Simulation summary

YIn2N3 (P-3m1, trigonal) by PET-MAD-S 1.6 (machine-learned potential) => volume 13 Å³ per atom
TaSiC2 (P-4m2) by r2SCAN => volume 12 Å³ per atom